Simulation summary

GGA-PBEsol gives CdGaSbTe in R3m, no. 160 a shear modulus of 21 GPa and an E of 55 GPa.

r2SCAN meta-GGA gives Y3RuO7 in C2221, no. 20 a shear modulus of 83 GPa and an E of 211 GPa.

r2SCAN+rVV10 gives Tl2Te5 in C2/m, no. 12 a shear modulus of 9 GPa and an E of 23 GPa.

r2SCAN+rVV10 gives ordered CdSiAs0.5P1.5 in P-4, no. 81 a shear modulus of 40 GPa and an E of 103 GPa.

GGA-PBEsol gives Sc5AsSe4 in Immm, no. 71 a shear modulus of 48 GPa and an E of 123 GPa.

r2SCAN meta-GGA gives Mg5Pd6Si in Cmmm, no. 65 a shear modulus of 32 GPa and an E of 87 GPa.

r2SCAN+rVV10 gives Y3HfSb5 in P63/mcm, no. 193 a shear modulus of 36 GPa and an E of 93 GPa.

r2SCAN+rVV10 predicts that LiNi2Cu3 in Pmma, no. 51 has a shear modulus of 59 GPa and an E of 153 GPa.

r2SCAN meta-GGA gives TaNb4W4 in I4/mmm, no. 139 a shear modulus of 71 GPa and an E of 193 GPa.

r2SCAN meta-GGA gives Mg2CuZn in Cmcm, no. 63 a shear modulus of 40 GPa and an E of 100 GPa.

r2SCAN+rVV10 predicts that K2NdBr5 in Pnma, no. 62 has a shear modulus of 12 GPa and an E of 30 GPa.

r2SCAN+rVV10 gives CsPr(CO3)2 in P-1 a shear modulus of 21 GPa and an E of 56 GPa.

r2SCAN+rVV10 gives ordered Cd0.5Zn0.5Se in R3m, no. 160 a shear modulus of 20 GPa and an E of 54 GPa.

r2SCAN meta-GGA gives La3IrPt in C2/m a shear modulus of 18 GPa and an E of 48 GPa.

r2SCAN+rVV10 predicts that K2Ga4O7 in P-31m, no. 162 has a shear modulus of 75 GPa and an E of 192 GPa.

GGA-PBEsol gives Hf4AlN2 in Cmcm, no. 63 a shear modulus of 103 GPa and an E of 260 GPa.